{"compound": "tetragonal Ba2BeN2", "space_group": "I4/mmm", "system": "+1.5% axial strain along [100] at fixed cross-section", "method": "DFT-PBEsol", "remark": "without LO-TO splitting", "maximum zone-center phonon frequency (no LO-TO splitting) [cm⁻¹]": 1167}
{"compound": "K2RbOBr", "space_group": "P4/mmm", "method": "DFT-PBEsol", "remark": "without LO-TO splitting", "maximum zone-center phonon frequency (no LO-TO splitting) [cm⁻¹]": 242}
{"compound": "tetragonal FeTa5", "space_group": "P4/mmm", "system": "biaxially strained by +2.4% in the (100) plane, cell otherwise fixed", "method": "DFT (r2SCAN)", "remark": "without LO-TO splitting", "maximum zone-center phonon frequency (no LO-TO splitting) [cm⁻¹]": 209}
{"compound": "cubic CdCu4Sc", "space_group": "F-43m", "system": "at the lattice parameters of ScCu4In", "method": "DFT (r2SCAN)", "remark": "without LO-TO splitting", "maximum zone-center phonon frequency (no LO-TO splitting) [cm⁻¹]": 298}
{"compound": "tetragonal MgSrZn", "space_group": "P4/nmm", "method": "DFT-PBEsol", "remark": "without LO-TO splitting", "maximum zone-center phonon frequency (no LO-TO splitting) [cm⁻¹]": 229}
{"compound": "monoclinic MgO6SrWY", "space_group": "Cm", "method": "DFT (r2SCAN)", "remark": "without LO-TO splitting", "maximum zone-center phonon frequency (no LO-TO splitting) [cm⁻¹]": 782}
{"compound": "orthorhombic Co4HfNbSi4", "space_group": "Cmmm", "system": "+2.4% axial strain along [100] at fixed cross-section", "method": "DFT-PBEsol", "remark": "without LO-TO splitting", "maximum zone-center phonon frequency (no LO-TO splitting) [cm⁻¹]": 532}
{"compound": "La4NAsSb2", "space_group": "P2/m", "method": "DFT-PBEsol", "remark": "without LO-TO splitting", "maximum zone-center phonon frequency (no LO-TO splitting) [cm⁻¹]": 223}
{"compound": "δ-AuSn", "system": "biaxially strained by +2.4% in the (0001) plane, cell otherwise fixed", "method": "vdW-DF", "remark": "without LO-TO splitting", "maximum zone-center phonon frequency (no LO-TO splitting) [cm⁻¹]": 124}
{"compound": "cubic Ca4Po3S", "space_group": "Pm-3m", "method": "DFT (r2SCAN)", "remark": "without LO-TO splitting", "maximum zone-center phonon frequency (no LO-TO splitting) [cm⁻¹]": 189}
{"compound": "tetragonal ordered InP0.25Sb0.75", "space_group": "P-4m2", "method": "PET-OMat-S+D3(BJ) (machine-learned potential)", "remark": "without LO-TO splitting", "maximum zone-center phonon frequency (no LO-TO splitting) [cm⁻¹]": 268}
{"compound": "trigonal Br6IrLiRb2", "space_group": "P-3m1", "system": "at the lattice parameters of Cs2LiIrBr6", "method": "DFT-PBEsol", "remark": "without LO-TO splitting", "maximum zone-center phonon frequency (no LO-TO splitting) [cm⁻¹]": 271}